compound & symmetry & case & method & remark & result \\
\hline
KNaSr2Cl6 & R3 & Rb substituting for K, 1 in 4 & r2SCAN+SOC & doubtful: it includes the strain energy of another functional's geometry & substitutional energy 0.05 eV \\
CoAl6Ge2 & P31m & neutral Al vacancy defect (VAl) (10-fold site), supercell size: 27 atoms & vdW-DF2 & - & N(E) within ~0.4 eV of E_F 0.317 states/eV per atom \\
HfMn2O3 & P-62c & - & PET-OMat-S (machine-learned potential) & - & mean atomic volume 12.4 Å3/atom \\
La2AuGe & P4/mmm & In on the Au site (InAu), substituted fraction x = 1/8 & DFT-PBEsol & - & N(E) within ~0.4 eV of E_F 0.882 states/eV per atom \\
KBiO2 & C2/c & Si on the Bi site (SiBi), substituted fraction x = 1/8 & PET-OMat-S (machine-learned potential) & - & substitutional energy -3.37 eV \\
Li2Cu2TeO6 & C2/m & Hg on the Li site (HgLi), substituted fraction x = 1/8 & optB86b-vdW & doubtful & total spin magnetic moment of the cell 0.056 μ_B; largest local spin magnetic moment μ_spin 0.501 μ_B \\
Al4N3P & P3m1 & - & DFT (r2SCAN) & - & N(E) within ~0.2 eV of E_F 0.034 states/eV per atom \\
CsAgZrF6 & P312 & neutral F vacancy, 54-atom cell & DFT (LDA) & - & calculated max. energy gap near E_F 1.550 eV; calculated highest occupied to lowest unoccupied eigenvalue gap 0.464 eV \\
Tl8S2TeSe & P-1 & - & DFT-PBEsol & - & density 8.554 g cm⁻³; mean nearest-neighbor separation 2.926 Å; cell length a 7.043 Å; lattice parameter b 7.043 Å; lattice parameter c 8.817 Å; average bond length from Se to its 6 closest atoms 3.015 Å \\
VMo & Fd-3m & - & DFT-PBEsol & - & bulk modulus 241 GPa \\
LaScZn8Ga4 & C2/m & - & PET-OMat-S (machine-learned potential) & - & formation energy from the elements -0.26 eV per atom \\
Ta2CrMo2Fe & C2/m & - & MS1 & doubtful: it includes the strain energy of another functional's geometry & alloy formation enthalpy from the R-3m parent compounds Ta2Cr3Fe and Ta2Mo3Fe 10.92 meV per atom \\
La3RhPt2In3 & P31m & - & DFT-PBEsol & - & N(E) within ~0.4 eV of E_F 0.705 states/eV per atom \\
VIn3Ga & R-3m & - & DFT (r2SCAN) & - & mean atomic volume 23.6 Å3/atom \\
In5Ga2As2Sb5 & Cm & Ge on the In site (GeIn) (site 3 of 5), substituted fraction x = 1/15 & r2SCAN+SOC & doubtful: it includes the strain energy of another functional's geometry & substitutional energy 1.14 eV \\
MoRuAl & I4mm & Hg on the Al site (HgAl), substituted fraction x = 1/9 & DFT (r2SCAN) & - & cell length a 2.970 Å; lattice parameter c 9.839 Å; mean distance between the dopant and its 14 nearest neighbours 2.879 Å; per-atom volume change ΔV/V_0 2.020 % \\